Computed values

At the LAK level, tetragonal SnTaBa2O6 (P4/mmm, No. 123) shows an average volume per atom of 15.0 Å^3/atom. According to PET-OMat-S (machine-learned potential), Ta5Ge3 (I4/mcm) (+0.75% biaxial strain in the (001) plane) has an average volume per atom of 17.0 Å^3/atom. At the PBEsol level, delafossite CoPdO2 (R-3m, No. 166) ([11-20] axis strained uniaxially by -1%) shows an average electron speed at the Fermi level of 4.844 10⁵ m/s, an elastic strain energy of 0.937 meV per atom and a uniaxial stress (tension positive) of -2.753 GPa. According to EAM (force field), tetragonal Pd5CoFe4 (P4/mmm, No. 123) (remark: without LO-TO splitting) has an ω_max(Γ) of 249 cm^-1. At the PBEsol level, rhombohedral GaAu5 (R32, No. 155) (-1% equibiaxial strain in (11-20)) shows a perpendicular strain ε⊥ along the (11-20) normal of 1.814 %. In the lab, GeO2 (amorphous) shows a formation enthalpy of -128.4 kcal/mol (298 K). At the LDA level, fluorite-type germanium dioxide shows a ΔEf of -1.37 eV atom⁻¹. At the r2SCAN level, an atomically thin sheet of GeSe (germanium selenide) (in-plane strain: +3%, biaxial) shows a conduction band minimum below the vacuum level of 3.59 eV. According to PBEsol, an atomically thin sheet of Mo2SeTe3 (uniaxial Δa/a0 = +0.5%, with a the shortest lattice vector) (remark: doubtful) has a conduction band minimum below the vacuum level of 4.01 eV.